Computed values

In4As3N (space group P-43m, no. 215) was studied in SCAN (remark: doubtful: it includes the strain energy of another functional's geometry), where its energy of mixing from InAs and InN in the F-43m structure equals 134.4 meV/atom.